Computed values

Compound	Space group	Functional	Remark	Energy of mixing from MgRhZn and LiRhZn in the Amm2 structure [meV/atom]
Li₃MgRh₄Zn₄	Cm, no. 8	HSE12+SOC	doubtful: it includes the strain energy of another functional's geometry	17.45
LiMg3Rh4Zn4	Cm	HSE06	doubtful: it includes the strain energy of another functional's geometry	13.14
LiMgRh₂Zn₂	P1, no. 1	LDA	doubtful: it includes the strain energy of another functional's geometry	3.606